formula & symmetry & theory & remark & ΔE_mix vs. Fd-3m Si and Fd-3m Sn [meV per atom] \\
\hline
ordered Sn0.5Si0.5 & No. 216 & PET-OMAD-S (machine-learned potential) & - & 139.0 \\
SnSi3 & P-4m2 & r²SCAN & doubtful: it includes the strain energy of another functional's geometry & 135.8 \\